Calculated properties

CdF$_6$GeHg$_2$ [C2/m] by r2SCAN+rVV10 → effective mass of electrons 0.58 m₀
TlSe-type KInS<sub>2</sub> by r²SCAN → effective mass of electrons 0.33 m₀
calcium orthostannate [Pccn, No. 56] by r²SCAN → effective mass of electrons 0.44 m₀
KAuH<sub>2</sub>Cl<sub>8</sub> [P-1, No. 2] by r2SCAN+rVV10 → effective mass of electrons 9.70 m₀
PbCdOCl<sub>2</sub> [P2<sub>1</sub>/c, No. 14] by r²SCAN → effective mass of electrons 0.83 m₀
Mn2PaNbO8 [P1] by r2SCAN+U → effective mass of electrons 2.70 m₀
PbMnPa<sub>2</sub>O<sub>8</sub> [Cmmm, No. 65] by r²SCAN → effective mass of electrons 2.20 m₀
LaNpN<sub>3</sub> [Imma, No. 74] by r²SCAN → effective mass of electrons 0.95 m₀
MgPtCl6 [C2/m] by r2SCAN+rVV10 → effective mass of electrons 2.10 m₀
KCePo<sub>2</sub> [R-3m, No. 166] by r2SCAN+rVV10 → effective mass of electrons 19.00 m₀
NpP<sub>2</sub>ClO<sub>8</sub> [C2/m, No. 12] by r²SCAN → effective mass of electrons 18.00 m₀
barium zinc tantalate [P-3m1, No. 164] by r²SCAN → effective mass of electrons 1.00 m₀